| formula | functional | V-C bond length to the leaving ligand in the reactant [Å] | total Wiberg-Mayer bond index to the leaving ligand | relaxed force constant of the bond that breaks [N/m] | Q_Bader(L), L = leaving ligand, reactant geometry [e] | vertical electronic dissociation energy (unrelaxed fragments) [kJ/mol] |
|---|---|---|---|---|---|---|
| gas-phase reaction V(nPr)4 → V(nPr)3 + nPr | PBE0-D3(BJ) | 2.011 | 0.86 | 190 | -0.42 | 264 |
| gas-phase reaction V(iBu)4 → V(iBu)3 + iBu | PBE0-D3(BJ) | 2.023 | 0.86 | 182 | -0.43 | 265 |